When the (110) surface of ThCoGa4 [Cmcm] (11.9 Å film) is calculated with MACE-MPA-0 (machine-learned potential), the surface energy is 1.2 J m⁻².
When a (11-20)-oriented trigonal AlScYN$_{3}$ surface [P3m1, No. 156] (7.9 Å thick film) is calculated with LDA, the surface energy is 2.5 J m⁻².
When a (100)-oriented orthorhombic AlInN$_{2}$ surface [Pna2$_{1}$, No. 33] (8.6 Å thick film) is calculated with r2SCAN, the surface energy is 1.8 J m⁻².
When the (101) surface of tetragonal Bi$_{2}$O$_{2}$Se (bismuth oxyselenide) [I4/mmm, No. 139] (7.5 Å thick film) is calculated with LAK (remark: doubtful: it includes the strain energy of another functional's geometry), the surface energy is 0.4 J m⁻².
We ran SevenNet-l3i5+D3(BJ) (machine-learned potential) on a (010)-oriented monoclinic Al$_{2}$GeSiO$_{7}$ surface [Cm, No. 8] (3.9 Å thick film) and found that its surface energy is 2.3 J m⁻².
When a (10-10)-oriented 1T-rhodium ditelluride surface (10.2 Å thick film) is calculated with PET-OMat-S (machine-learned potential), the surface energy is 0.6 J m⁻².
We ran MS2 on a (11-20)-oriented trigonal In$_{3}$As$_{2}$Sb surface [P3m1, No. 156] (6.6 Å thick film) (remark: doubtful: it includes the strain energy of another functional's geometry) and found that its surface energy is 0.5 J m⁻².
When a (001)-oriented CrB-type calcium monosilicide surface [Cmcm, No. 63] (9.7 Å thick film) is calculated with PET-OMat-S (machine-learned potential), the surface energy is 0.8 J m⁻².